Simulation summary

We ran r2SCAN on Ir2YK3O9 in #194 and found that its electron effective mass in the ab plane is 2.1 m₀ and its electron effective mass along c is 2.4 m₀. We ran r²SCAN+rVV10 on ZnHgSeS in #160 and found that its electron effective mass in the ab plane is 0.081 m₀ and its electron effective mass along c is 0.082 m₀. We ran r2SCAN on Hg2Ag2BaO4 in #125 and found that its electron effective mass in the ab plane is 0.35 m₀ and its electron effective mass along c is 0.33 m₀. When VK3O2S2 in #14 is calculated with r2SCAN, the conduction-band effective mass along b is 1.9 m₀, the m_e* at 5° from the ab-plane normal is 4.1 m₀ and the electron mass 5° off the a-axis is 8.5 m₀. When C15H16N4O4 in #20 is calculated with r²SCAN+rVV10, the electron effective mass along c is 1.8 m₀ and the electron effective mass along a is 6.2 m₀. When RuYbCa2O6 in #14 is calculated with r2SCAN, the electron effective mass perpendicular to the ab plane is 6.8 m₀, the conduction-band effective mass along b is 34 m₀ and the electron effective mass along a is 34 m₀. We ran r2SCAN on titanite-type CaGe2O5 in #15 and found that its electron effective mass m_e* at 10° from c is 0.35 m₀, its conduction-band effective mass along b is 0.36 m₀ and its electron mass in a direction 10° away from the perpendicular to the b–c plane is 0.39 m₀. When RhAg2KCl6 in #148 is calculated with r²SCAN+rVV10, the electron effective mass in the ab plane is 9.0 m₀ and the electron effective mass along c is 9.1 m₀.